Co (Fm-3m), spins tetrahedral / PBEsol / mean distance to the nearest neighbour 2.447 Å